Simulation summary

Formula; Case; Theory; Remark; Difference of the Y 3d binding energy from that of gaseous YF3 (the solid's counted from the Fermi level, and the gas's from the vacuum level) [eV]
monoclinic-phase HfO2(010) capacitor with Mo(110) electrodes and 5.6 excess O atoms per nm²; "added Y atom (bonded to 6 O at 2.16 to 2.33 Å and 1 Mo at 3.56 Å; 3.0 Å into the monoclinic HfO2(010) from the electrode's outer plane) at Y on Hf's site (3.0 Å into the monoclinic HfO2(010) from the electrode's outer plane) in a stack"; r²SCAN ΔSCF; "atoms' shifts narrowly missed their lab check; one small model of the interface; atoms move off their sites; the oxide's binding energies are probably too high"; -8.79